## PtPd4Bi (C2/m)
HSE06 results
mean density of states in a window of roughly ±0.2 eV centred on EF: 0.384 states/eV per atom

## Nb2IrAl3, (10-10)-oriented film, ca. 9 Å thick, in the ordered crystal's own setting, outermost Al sites occupied by Ga
r²SCAN results
mean density of states in a window of roughly ±0.2 eV centred on EF: 0.472 states/eV per atom

## CoCuAl (P21/m), (100) surface, 15.4 Å film
HSE03 results
mean density of states in a window of roughly ±0.2 eV centred on EF: 0.298 states/eV per atom
spin polarisation of the electronic states near the Fermi level: -14.93 %
highest spin magnetic moment among all atomic sites: 1.948 μB

## MgCu2In (P63/mmc), (11-20) face, 10.9-Å-thick slab
r²SCAN+D3(BJ)-ATM results
remark: doubtful
mean density of states in a window of roughly ±0.2 eV centred on EF: 0.392 states/eV per atom

## Y2Co2Zn (Immm), (100) surface, 6.1 Å film
HSE06 results
mean density of states in a window of roughly ±0.2 eV centred on EF: 0.600 states/eV per atom

## CaAuAl (P-62m), (10-10) surface, 6.2 Å film
SOGGA results
remark: doubtful
mean density of states in a window of roughly ±0.2 eV centred on EF: 0.538 states/eV per atom

## Pt2NiCu9 (P-3m1), (0001) face, 18.8-Å-thick slab
r²SCAN results
mean density of states in a window of roughly ±0.2 eV centred on EF: 0.432 states/eV per atom

## Sc6FeSe2 (P-62m), (10-10) face, 19.0-Å-thick slab
LDA results
remark: doubtful: the cells may differ in a second way, such as a distortion that only some of them made, so their differences needn't come from the stated change
mean density of states in a window of roughly ±0.2 eV centred on EF: 1.063 states/eV per atom